Computed values

Mn$_3$SnSb [C2/m]
functional: r2SCAN
formation enthalpy: 0.0 eV/atom

GeSi$_{11}$C$_{12}$ [Pm]
functional: HSE06+D3
formation enthalpy: -0.3 eV/atom

Mg9W4Mo4(OH)2N16 [P-3m1]
functional: r²SCAN+rVV10
formation enthalpy: -1.2 eV/atom

LaAgO3 [Pnma]
functional: r2SCAN
formation enthalpy: -1.9 eV/atom

RhAuSn$_3$ [P3m1]
functional: r2SCAN
formation enthalpy: -0.1 eV/atom

VPd$_2$ [Immm]
functional: r2SCAN
formation enthalpy: -0.3 eV/atom

Cd4TeS7 [R3]
functional: r²SCAN+rVV10
formation enthalpy: -0.5 eV/atom

hcp Ni
functional: r2SCAN
formation enthalpy: 0.0 eV/atom

RbKSi$_4$O$_9$ [P$\bar{1}$]
functional: r2SCAN
formation enthalpy: -2.8 eV/atom

Hf$_2$ZrCN$_2$ [P6$_3$/mmc]
functional: r2SCAN
formation enthalpy: -1.7 eV/atom

Fe3CoRh4 [Im-3m]
functional: r2SCAN
formation enthalpy: -0.2 eV/atom

NiPd$_2$Ag$_2$Al$_2$ [I4/mmm]
functional: r2SCAN
formation enthalpy: -0.5 eV/atom